Compound & Symmetry & Case & Method & Remark & Surface energy [J m-2] \\
\hline
Mn$_2$MoO$_5$ & I4$_1$/amd, No. 141 & (111) slab & r2SCAN+U & perhaps lowered by a distortion & 0.63 \\
Fr4Sr3CaBi4 & P-42m & (001) surface & r2SCAN+rVV10 & - & 0.19 \\
Fe$_6$ZnAlC$_2$ & R$\bar{3}$m, No. 166 & (0001) slab & r²SCAN & - & 2.33 \\
Co$_4$NiIr$_5$ & Amm2, No. 38 & (001) slab & r²SCAN & - & 2.42 \\
MgVMo$_3$N$_6$ & P6$_3$22, No. 182 & (0001) slab & GGA-PBEsol & - & 2.11 \\
Zr$_2$TiC$_3$ & P$\bar{3}$m1, No. 164 & (10$\bar{1}$2) slab & r²SCAN & - & 1.67 \\
Ni$_{13}$Pt$_2$ & P$\bar{1}$, No. 2 & (011) slab & r²SCAN & - & 2.03 \\
ScZrO$_3$ & R32, No. 155 & (01$\bar{1}$2) slab & r²SCAN & - & 1.32 \\
NbP & I4$_1$md, No. 109 & (114) slab & r²SCAN & - & 2.46 \\
V$_2$Mn$_2$C$_3$ & R$\bar{3}$m, No. 166 & (10$\bar{1}$7) slab & GGA-PBEsol & - & 1.90 \\
FeO(O$_2$) & Imma, No. 74 & (101) slab & r²SCAN & - & 0.13 \\
Ta$_3$B & R$\bar{3}$c, No. 167 & (11$\bar{2}$3) slab & r²SCAN & perhaps lowered by a distortion & 2.48 \\